First-principles data

orthorhombic Mo2 Nb3 W3 (space group Immm) | r²SCAN | density of electronic states at εF: 0.46 per eV per atom
monoclinic Cu1 N4 Ti8 (space group C2/m) | r²SCAN | density of electronic states at εF: 0.55 per eV per atom
trigonal Al1 O9 Sr3 Ti2 (space group P-3m1) | r²SCAN | density of electronic states at εF: 0.28 per eV per atom
tetragonal Ag1 Ba1 In3 (space group I4mm) | r²SCAN | density of electronic states at εF: 0.40 per eV per atom
orthorhombic Pd1 Se3 Y4 (space group Cmmm) | r²SCAN | density of electronic states at εF: 0.48 per eV per atom
orthorhombic Ag3 Ga1 Zn2 (space group Cmcm) | r²SCAN | density of electronic states at εF: 0.25 per eV per atom
PtAu4 (space group I4/m) | r²SCAN | density of electronic states at εF: 0.30 per eV per atom
hexagonal Bi3 Ca2 Sr3 (space group P6_3/mcm) | r2SCAN+rVV10 | density of electronic states at εF: 0.029 per eV per atom